Calculated properties

[r2SCAN+rVV10 shifted to the HSE06 gap] monoclinic BiCuSrTe3 (P2_1/m, no. 11): refractive index at 589 nm in a direction 20° from the a axis = 3.94, index of refraction along b at a wavelength of 589 nm = 4.19, refractive index at 589 nm at 32° to the c axis = 4.39
[r2SCAN+U shifted to the HSE06 gap] Cr3TeO8 (P63mc): ordinary-ray index of refraction at a wavelength of 589 nm = 1.30, refractive index nc at 589 nm = 2.04
[r2SCAN shifted to the HSE06 gap] orthorhombic BaH4Pt (Immm, no. 71): n (E ∥ a, λ = 589 nm) = 2.32, index of refraction along b at a wavelength of 589 nm = 2.27, refractive index nc at 589 nm = 2.17
[r2SCAN+U shifted to the HSE06 gap] monoclinic HKO7Se2V (P2_1/m, no. 11): refractive index at 589 nm at 33° to the c axis = 1.75, index of refraction along b at a wavelength of 589 nm = 1.88, refractive index at 589 nm in a direction 40° from the a axis = 1.92